compound & symmetry & theory & average electron effective mass [m_0] \\
\hline
Li2Ga2STe3 & C2 & PBEsol & 0.44 \\